Relaxed structures from a DFT study of a free-standing (001) film of 2 cation layers cut from non-polar orthorhombic (Pbcn) ZrO2; indexed on a 5.0 × 5.6 × 5.2 Å cell, bare

They can include metastable forms, forms that only their symmetry keeps from distorting, and reference structures, such as a clean host or a free molecule. Many lattices were held, and may come from another functional. Learned potentials proposed many of the starting structures, and made any amorphous part.

A film (8 O and 4 Zr atoms), relaxed in r2SCAN+rVV10:
12
Lattice="5.0287 0 0 0 5.615 0 0 0 18.3" pbc="T T F"
O 3.413 0.258 7.015
O 3.759 3.066 7.014
Zr 4.437 1.522 8.07
Zr 2.736 4.329 8.07
O 1.049 0.242 8.701
O 1.094 3.049 8.701
O 3.563 2.742 9.599
O 3.609 5.549 9.6
Zr 1.923 1.459 10.23
Zr 0.221 4.267 10.231
O 0.896 2.722 11.286
O 1.246 5.53 11.286
